Computed values

PBEsol on r²SCAN+rVV10 geometries run on V_O at the 180° domain wall parallel to (010) in the polar orthorhombic Pca2₁ phase of HfO2, with the tetragonal pattern reversed and the polar layers in register, which is locally Pbca, at -2% biaxial strain across the polar axis, charge +2, defect at (0.25, 0.75, 0.25) of the non-polar parent's cell, 3-fold O site, one defect per 52 Å² of wall (remark: not checked against measurements; uncorrected for its images' field, which can attract the wall) finished: domain-wall binding energy of the defect (positive = bound) = -0.004 eV, abs(ΔE) between the two domains = 0.000 eV